Simulation summary

- ferroelectric SrBi2Ta2O9, B substitutional on Ta (B_Ta): r2SCAN (remark: this charge state isn't settled) boron Bader net charge at a total defect charge of +3 2.40 e, boron Bader net charge at a total defect charge of +2 2.40 e, boron Bader net charge at a total defect charge of +1 2.42 e, boron Bader net charge at a total defect charge of -2 2.42 e
- Al8SbAs7 (F-43m), interstitial B, an ordered alloy: r2SCAN boron Bader net charge at a total defect charge of +1 -2.71 e, boron Bader net charge at a total defect charge of 0 -1.20 e, boron Bader net charge at a total defect charge of -1 -1.63 e